{"formula": "wurtzite MgO:Be with 8 Be on the Mg sublattice, 16 formula units per cell", "case": "fully optimized lattice, most stable atomic arrangement found", "xc": "DFT-LDA", "remark": "not checked against measurements; the rock-salt cell is probably only metastable; the rock-salt cell is far from its ideal form; the wurtzite cell's phonons weren't tested", "energy relative to the rock-salt phase [meV per formula unit]": -139.3}